{"compound": "Y2Pd3GaSi4", "space_group": "P-4m2", "method": "r²SCAN", "EFG Vzz (Y) [×10²¹ V/m²]": 5.18, "Y-site field-gradient asymmetry parameter": 0.17, "EFG Vzz (Ga) [×10²¹ V/m²]": -4.11, "Ga-site field-gradient asymmetry parameter": 0.00, "magnitude of the Ga quadrupole coupling constant [MHz]": 17.0, "highest nuclear quadrupole resonance frequency of gallium [MHz]": 8.49}